{"formula": "Y2AsBr3", "sg": "P4/mmm", "xc": "PBEsol", "lattice constant a [Å]": 5.671, "lattice constant c [Å]": 5.519}
{"formula": "cadmium chloride (CdCl2)", "sg": "R-3m, no. 166", "xc": "PBE+D3(BJ)", "lattice constant a [Å]": 3.856, "lattice constant c [Å]": 17.57, "density [g/cm³]": 4.034, "mean distance to the nearest neighbour [Å]": 2.652, "mean distance from Cl to its 3 nearest neighbours [Å]": 2.652, "expt.": "a = 3.854, c = 17.46 Å (hexagonal), density = 4.047 g/cm³ (298 K, specific gravity)"}
{"formula": "PtSn2Hf2Se10", "sg": "P3m1, no. 156", "case": "Cl substituting for Se (site 3 of 10), 10% Cl", "xc": "rev-vdW-DF2", "lattice constant a [Å]": 3.793, "mean distance from the doped site to its 3 nearest neighbours [Å]": 2.860, "change in volume per atom [%]": 0.357}
{"formula": "WNbCN", "sg": "P3m1, no. 156", "xc": "r2SCAN", "lattice constant a [Å]": 2.931, "lattice constant c [Å]": 5.747, "density [g/cm³]": 11.76, "mean distance to the nearest neighbour [Å]": 2.193, "shortest distance between two atoms [Å]": 2.162}
{"formula": "MgCdS2", "sg": "P3m1", "xc": "LDA", "lattice constant a [Å]": 4.029, "lattice constant c [Å]": 6.506, "density [g/cm³]": 3.646, "mean distance to the nearest neighbour [Å]": 2.443, "shortest distance between two atoms [Å]": 2.427}
{"formula": "WCrAl10", "sg": "P312", "case": "Ge substituting for Al (site 2 of 5), 1 in 30", "xc": "PBE", "lattice constant a [Å]": 4.880, "lattice constant c [Å]": 8.819, "mean distance from the doped site to its 12 nearest neighbours [Å]": 2.813, "change in volume per atom [%]": 0.232}
{"formula": "germanium-I", "xc": "PBE", "lattice constant a [Å]": 5.759, "density [g/cm³]": 5.050, "mean distance to the nearest neighbour [Å]": 2.494, "shortest distance between two atoms other than H [Å]": 2.494, "expt.": "a = 5.657 Å (single crystal, p-type, net acceptors 3e16 cm-3), density = 5.32 g/cm³ (α)"}
{"formula": "Mo3TaS4Se4", "sg": "P3m1, no. 156", "case": "As substituting for Se (site 2 of 4), 25% As", "xc": "rev-vdW-DF2", "lattice constant a [Å]": 3.245, "lattice constant c [Å]": 25.33, "mean distance from the doped site to its 3 nearest neighbours [Å]": 2.608, "change in volume per atom [%]": -1.282}